NbMo5PtAg [Pmm2], neutral Mo-on-Nb antisite (Mo_Nb), 32-atom cell, from the pure elements
functional: SOGGA11
remark: doubtful: it includes the strain energy of another functional's geometry
E_f: 0.39 eV

CdI2-type vanadium(II) bromide [P-3m1], two-dimensional crystal, 1 layer
functional: HSE06+D3
remark: not the ground state
ionisation energy: 6.40 eV

Nb3MoAl2C2 [P3m1], Ta dopant on a Nb site (Ta_Nb) (site 1 of 3), 1 in 12
functional: DFT (r2SCAN)
substitution energy: 0.00 eV

MgMn2O8 [P-3m1], sheet, 2 layers
functional: LDA+U
remark: doubtful
hole effective mass (harmonic mean over directions): 2.146 m₀

cotunnite-type manganese difluoride(010) surface [Pnma], 10.5 Å film
functional: DFT-PBEsol
remark: not the ground state
magnetic moment: 1.67 Bohr magnetons per atom

Hf2CSb [P6_3/mmc]
functional: DFT-PBEsol
formation energy per atom: -0.82 eV/atom

LaHf2Ir2(100) surface [I4/mmm], 4.5 Å film
functional: DFT-PBEsol
electron work function: 3.64 eV

Co2AgSn4(10-11) surface [R-3m], 3.6 Å film
functional: DFT (LDA)
remark: doubtful
average DOS within approximately ±0.2 eV of the Fermi level: 0.842 states/eV per atom

MgZrPtPd [F-43m]
functional: EAM (force field)
bulk modulus B: 165 GPa

Co7Ni2 [P-31m]
functional: r²SCAN+rVV10
average DOS within approximately ±0.4 eV of the Fermi level: 0.920 states/eV per atom
spin polarization near the Fermi level: -67.66 %
maximum atom-resolved spin moment: 2.007 μB

arsenic pentaselenide [Fdd2], P dopant on a Se site (P_Se) (next to 1 As and 1 Se), 1 in 20
functional: DFT (LDA)
remark: doubtful: it includes the strain energy of another functional's geometry
substitution energy: 0.93 eV

ordered ZnSe0.5Te0.5 [Cm]
functional: DFT-PBEsol
polycrystalline transverse sound velocity: 2.164 km/s
Debye temperature from elastic wave velocities: 246.0 K

magnesium metasilicate ilmenite, Rh dopant on a Mg site (Rh_Mg), 1 in 14
functional: DFT-PBEsol
remark: doubtful: differences from other cells or methods may come from unequal k-meshes, smearings or other settings
maximum atom-resolved spin moment: 0.700 μB

Ba4Sr4Ca5 [I4/m], (100) surface, 22.2 Å film
functional: PET-OMAD-S (machine-learned potential)
surface energy σ: 0.31 J/m2

KNa2LaCl6 [R3], neutral Cl vacancy (V_Cl) (site 2 of 2), 30-atom cell, from the pure elements
functional: DFT (LDA)
remark: doubtful: it includes the strain energy of another functional's geometry
E_f: 4.78 eV

RbTlCdSe2 [C2/m], P substituting for Se (3-fold site), 1 in 12
functional: DFT-PBEsol
calculated largest eigenvalue gap in the neighborhood of the Fermi level: 0.780 eV
calculated gap between the highest occupied and lowest unoccupied levels: 0.000 eV

MgTi2Pt2 [P4/mbm]
functional: PET-OMAD-S (machine-learned potential)
atomic volume: 16.5 Å³/atom

ordered WS1.4Se0.6 [Cm], Br dopant on a Se site (Br_Se) (site 3 of 3), 1 in 9
functional: r²SCAN+D3(BJ)
cell length a: 12.79 angstrom
lattice constant b: 3.207 angstrom
lattice parameter c: 14.50 angstrom
mean distance between the dopant and its 3 nearest neighbours: 2.635 angstrom
relative change in volume per atom: -0.025 %

CdGa2SiAs4 [I-42m]
functional: DFT (r2SCAN)
atomic volume: 23.4 Å³/atom

YLu3Cu4C4 [I-42m]
functional: hybrid DFT (HSE06)
E_mix (ref. YCuC and LuCuC, both P42/mmc): 0.646 meV per atom

Ruddlesden-Popper SrGd2Al2O7, neutral O vacancy (V_O) (site 1 of 3), 48-atom cell
functional: DFT (r2SCAN)
calculated largest eigenvalue gap in the neighborhood of the Fermi level: 2.614 eV
calculated gap between the highest occupied and lowest unoccupied levels: 0.898 eV

UCu4Al8 [I4/mmm], Mn dopant on a Cu site (Mn_Cu), 1 in 8
functional: DFT (r2SCAN)
average DOS within approximately ±0.4 eV of the Fermi level: 0.438 states/eV per atom
spin polarization near the Fermi level: 12.04 %
net spin magnetisation per cell: 8.375 μB
maximum atom-resolved spin moment: 2.737 μB

InGa5Se5S [Cm], two-dimensional crystal, 2 layers
functional: HISS
calculated E_g (direct): 2.776 eV
hole effective mass (harmonic mean over directions): 4.276 m₀

SnAu(110) surface [Pm-3m], 7.4 Å film
functional: PBEsol+D3(BJ)
average DOS within approximately ±0.2 eV of the Fermi level: 0.450 states/eV per atom

NbRh(100) surface [Pmma], 20.4 Å film
functional: DFT-PBEsol
surface energy σ: 2.45 J/m2

SrMg6Ga2 [P4/mmm]
functional: rev-vdW-DF2
average DOS within approximately ±0.4 eV of the Fermi level: 0.394 states/eV per atom

manganese(II) hexafluorotitanate [Fm-3m], neutral Ti vacancy (V_Ti), 32-atom cell, from the pure elements
functional: DFT-PBEsol
E_f: 10.12 eV

Mg3Y3Au2Cu [P-62m]
functional: DFT-PBEsol
bulk modulus B: 74 GPa

Sr2NiCuAs2 [P-6m2], neutral C interstitial defect (C_i), 24-atom cell, from the pure elements
functional: rVV10
remark: doubtful: it includes the strain energy of another functional's geometry
E_f: 2.77 eV

NbWSSe3 [Pmn2_1]
functional: r²SCAN+D3(BJ)
average DOS within approximately ±0.4 eV of the Fermi level: 0.390 states/eV per atom

WNi3Zn2(101) surface [P4/mmm], 5.1 Å film
functional: DFT-PBEsol
surface energy σ: 2.44 J/m2

Ge5Si4C [R3m]
functional: DFT (LDA)
remark: doubtful: it includes the strain energy of another functional's geometry
formation energy per atom: 0.28 eV/atom